{"formula": "tetragonal Ti2TaMoGeSi", "sg": "P4mm, #99", "case": "m/n superlattice, m = 1, n = 1", "xc": "DFT (PBEsol)", "volume [Å³ per atom]": 15.1}
{"formula": "trigonal VCrGaC", "sg": "P-3m1, #164", "xc": "DFT (r2SCAN)", "volume [Å³ per atom]": 11.4}